DFT results

crystal	case	method	remark	result
SiO2/Si(001) stack compressed biaxially by 1.5%	Si atom (bonded to 3 Si at 2.34 to 2.40 Å; 3.5 Å from the defect's centre; 7.6 Å into the Si from the interface) at a Si vacancy (charge -1; spin moment 1 μB; 7.7 Å into the Si from the interface) in a stack	PBEsol ΔSCF on HSE06 geometries	atoms' shifts narrowly missed their lab check; one small model of the interface; the mean of any spin-split line; the frozen core made Si's shifts 12% too large in test molecules; not converged with the cell's size	core-level Si 2p binding-energy shift (relative to the same atom without the defect) -0.65 eV
SiO2 on polar 4H-SiC surfaces	Si atom (bonded to 4 C at 1.86 to 1.89 Å; 2.5 Å from the defect's centre; 1.4 Å into the 4H-SiC from the interface at the C face (000-1) of 4H-SiC) at a C dangling bond (backed by three Si) with added NH2 (charge 0; 0.6 Å into the amorphous SiO2 from the interface at the C face (000-1) of 4H-SiC) in a stack	PBEsol ΔSCF on HSE06 geometries	atoms' shifts narrowly missed their lab check; one small model of the interface; the frozen core made Si's shifts 12% too large in test molecules	core-level Si 2p binding-energy shift (relative to the same atom without the defect) -0.08 eV; initial-state part of the Si 2p shift (relative to the same atom without the defect) -0.04 eV; final-state (screening) part of the Si 2p shift (relative to the same atom without the defect) -0.04 eV